First-principles data

According to PBEsol on HSE06 bands + spin-orbit coupling, 3C-SiC (under uniaxial strain of -0.8% in the [110] direction) has a 300 K electron mobility averaged over x, y and z of 2175 cm²/Vs, a longitudinal electron mobility (parallel to stress, 300 K) of 1867 cm²/Vs, a mean transverse electron mobility (⊥ to the loading axis, 300 K) of 2329 cm²/Vs, a hole mobility at 300 K averaged over x, y and z of 283.0 cm²/Vs, a longitudinal hole mobility μ_h (along the stress, T = 300 K) of 556.0 cm²/Vs and a mean transverse hole mobility μ_h (⊥ loading axis, T = 300 K) of 146.6 cm²/Vs. Experimentally, unstrained SiC (3C, F-43m) has an electron mobility of 1000 cm²/(V s) (low field). Experimentally, unstrained SiC (β (cubic), F-43m) has a hole mobility of 50 cm²/(V s).
At the PBEsol on HSE06 bands + spin-orbit coupling level, AlBN2 (P-4m2) (-2% biaxial strain in the (110) plane) shows a 300 K electron mobility averaged over x, y and z of 657.7 cm²/Vs, a directionally averaged electron mobility in the plane of the applied strain at T = 300 K of 586.3 cm²/Vs, a μ_n (300 K, normal to strain plane) of 800.4 cm²/Vs, a hole mobility at 300 K averaged over x, y and z of 148.4 cm²/Vs, a hole mobility at 300 K averaged over directions in the strained plane of 156.6 cm²/Vs and a hole drift mobility perpendicular to the plane of strain (T = 300 K) of 132.0 cm²/Vs.